First-principles data

Compound	Case	Functional	Remark	E_seg relative to a substitutional site in bulk Al3Sc (negative if bound) [eV]
Sc-site Si at the Σ11 (113) symmetric grain boundary ([1-10] tilt axis) of L12-type Al3Sc	substituting for Sc 2.6 Å from the boundary plane, one solute atom per 1.11 nm²	DFT (r2SCAN)	not checked against measurements	-0.36